Computed values

When the a fault with a vector of about [0.25 -0.5 0.25], which began as the Al-rich antiphase boundary on (1 0 1) with displacement vector 1/2[1 -1 0] in L12 Al3Lu is calculated with RPBE (remark: not checked against measurements; it slid to another displacement vector as it relaxed), the antiphase boundary (APB) energy in equilibrium with elemental Al is 0.253 J/m^2.
We ran r²SCAN on the 1/2[1 -1 1](3 1 0) APB in RuAl (CsCl structure) (remark: not checked against measurements) and found that its antiphase domain boundary energy is 0.697 J/m^2.